{"formula": "wurtzite AlN co-doped with Ca (16.7% of cation sites) and Hf (16.7% of cation sites)", "case": "(0001) film at -1% biaxial strain, one quasi-random Al32Ca8Hf8N48 cell, uniform polarization reversal through the layered hexagonal structure", "xc": "HSE06 on r2SCAN+rVV10 geometries", "remark": "not checked against measurements", "switching barrier [meV per formula unit]": 380.2}